Calculated properties

tetragonal YPtAg₂ (I4/mmm)
functional: r2SCAN+SOC
electronic DOS in a window of about ±0.4 eV centered on the Fermi energy: 0.296 states/eV per atom

tetragonal VRh₆Al (P4/mmm), neutral interstitial H, periodic cell with 32 atoms
functional: HSE12s
electronic DOS in a window of about ±0.4 eV centered on the Fermi energy: 0.459 states/eV per atom

cubic Fe₃Al (Fm3̄m)
functional: PBEsol
electronic DOS in a window of about ±0.4 eV centered on the Fermi energy: 1.049 states/eV per atom
spin polarisation near the Fermi level: -18.08 %
largest atomic spin magnetic moment: 2.346 Bohr magnetons
experimental value: ordered moment 2.14 μB (D03, for Fe, the other Fe site, not Fe1)

tetragonal Ba₃Ru₂O₇ (I4/mmm), Cl substituting for O (site 2 of 3), 14.3% Cl doping
functional: rVV10
electronic DOS in a window of about ±0.4 eV centered on the Fermi energy: 0.486 states/eV per atom
spin polarisation near the Fermi level: -31.52 %
cell spin magnetic moment: 3.221 Bohr magnetons
largest atomic spin magnetic moment: 1.505 Bohr magnetons

orthorhombic BaPd₄B (Pnma), Ag substituting for Pd (11-fold site), on 1 of 16 sublattice sites
functional: r2SCAN
electronic DOS in a window of about ±0.4 eV centered on the Fermi energy: 0.293 states/eV per atom

orthorhombic TaRuRhNi (Pmmm)
functional: optB86b-vdW
electronic DOS in a window of about ±0.4 eV centered on the Fermi energy: 0.847 states/eV per atom

cubic AgInBi (F4̄3m), neutral Ag monovacancy, periodic cell with 24 atoms
functional: r2SCAN+D3(BJ)-ATM+SOC
electronic DOS in a window of about ±0.4 eV centered on the Fermi energy: 0.456 states/eV per atom

Sr3YPd8 (Cm)
functional: EV93
electronic DOS in a window of about ±0.4 eV centered on the Fermi energy: 0.502 states/eV per atom